DFT results

PW91 predicts that ordered Sn0.125Si0.875C [P3m1] has a m_e* of 0.39 m₀. rev-vdW-DF2 gives Mg2SnGeO4 [Cm] (uniaxial [100] strain of -3%) a m_e* of 1.84 m₀. rev-vdW-DF2 gives Sn3SSe5 [P3m1] a m_e* of 0.28 m₀. PBE predicts that BaSrHfZrO6 [Pmmm] has a m_e* of 0.50 m₀. rVV10 predicts that MgSn3Zn2O6 [P3m1] has a m_e* of 0.65 m₀. LDA predicts that magnesite (MgCO3) [R-3c] has a m_e* of 1.15 m₀. PBE predicts that Sc2Ge2O5 [P-3m1] has a m_e* of 0.61 m₀. r2SCAN+D3(BJ) gives Na2La2Si3O10 [I4/mmm] a m_e* of 1.23 m₀. LDA gives SnGeSi2O8 [P1] (+0.5% equibiaxial strain in (001)) a m_e* of 0.55 m₀. PBEsol gives MgLa2TiO6 [P21/c] (+1.5% [010]/[100] shear strain) a m_e* of 2.01 m₀. PBEsol gives Sr2LaNbO6 [Pmm2] ((001) biaxial strain, ε_∥ = +3%, ε_⊥ = 0) a m_e* of 0.56 m₀. vdW-DF-cx predicts that LiMg6GaO8 [P4/mmm] (uniaxial strain ∥ [110]: +2%, transverse dimensions constant) has a m_e* of 0.42 m₀.